## Hf₃Mo₂Zn in Cmmm, no. 65
r2SCAN meta-GGA results
bulk modulus: 145 GPa

## NaSeH in R3m
r2SCAN meta-GGA results
bulk modulus: 20 GPa

## SrAu2ZnGa in I-4m2
r2SCAN meta-GGA results
bulk modulus: 74 GPa

## ScIrZn₂ in I4/mmm, no. 139
r2SCAN meta-GGA results
bulk modulus: 146 GPa

## SrScZn₂Ga₂ in P3̄m1, no. 164
r2SCAN meta-GGA results
bulk modulus: 62 GPa

## Y₂VZnN in P4/mmm, no. 123
r2SCAN meta-GGA results
bulk modulus: 103 GPa

## PtSn2Bi2Se2 in C2/m
r2SCAN+rVV10 results
bulk modulus: 35 GPa

## C₃₀H₂₂Co₂N₄O₁₀ in P1̄, no. 2
r2SCAN+rVV10 results
bulk modulus: 35 GPa

## Ni₆PdPt in P4/mmm, no. 123
r2SCAN meta-GGA results
bulk modulus: 205 GPa

## MgPd₄Ga₃ in R3, no. 146
r2SCAN meta-GGA results
bulk modulus: 138 GPa

## Y₈BTe₄Se₃ in R3̄m, no. 166
r2SCAN+rVV10 results
bulk modulus: 74 GPa

## Sc8MgZr2 in C2/m
r2SCAN meta-GGA results
bulk modulus: 57 GPa

## HoAgTe₂ in P4̄2₁m, no. 113
r2SCAN+rVV10 results
bulk modulus: 49 GPa

## ScTiCo₂ in Fm3̄m, no. 225
r2SCAN meta-GGA results
bulk modulus: 129 GPa

## NiRuSe₄ in P2₁/c, no. 14
r2SCAN meta-GGA results
bulk modulus: 106 GPa

## Sm₃TaO₇ in Cmcm, no. 63
r2SCAN meta-GGA results
bulk modulus: 169 GPa

## Mn₃FeP₂ in Pmc2₁, no. 26
r2SCAN meta-GGA results
bulk modulus: 136 GPa

## Yb₃Si₅ in P6̄2m, no. 189
r2SCAN meta-GGA results
bulk modulus: 48 GPa

## SnH₆C₂OSF₂ in P1̄, no. 2
r2SCAN+rVV10 results
bulk modulus: 13 GPa

## InGa3As4 in P-43m
r2SCAN+rVV10 results
bulk modulus: 70 GPa

## Sb₂Se in C2/m, no. 12
r2SCAN+rVV10 results
bulk modulus: 60 GPa

## MgCu₄Au₅ in P4/mmm, no. 123
r2SCAN meta-GGA results
bulk modulus: 137 GPa

## Au₆In₂Si in R3̄m, no. 166
r2SCAN meta-GGA results
bulk modulus: 110 GPa

## Ag₈Zn₂In in C2/m, no. 12
r2SCAN meta-GGA results
bulk modulus: 99 GPa

## Fe₂CoAl in Pmmm, no. 47
r2SCAN meta-GGA results
bulk modulus: 162 GPa

## MoN₂F₄ in P1̄, no. 2
r2SCAN+U+rVV10 results
bulk modulus: 18 GPa

## Ag₄HgGe₂S₇ in Cc, no. 9
r2SCAN meta-GGA results
bulk modulus: 51 GPa

## Mg₂SnSiAs₄ in I4̄, no. 82
r2SCAN+rVV10 results
bulk modulus: 61 GPa

## Y₃ZnAl₃Sn₂ in P6̄2m, no. 189
r2SCAN meta-GGA results
bulk modulus: 76 GPa

## Ti₅Fe₄Sb₄ in R3m, no. 160
r2SCAN meta-GGA results
bulk modulus: 105 GPa

## YPtZn2Al in Imm2
r2SCAN meta-GGA results
bulk modulus: 102 GPa

## Sr₂NiRh₄As₃ in P4̄m2, no. 115
r2SCAN meta-GGA results
bulk modulus: 126 GPa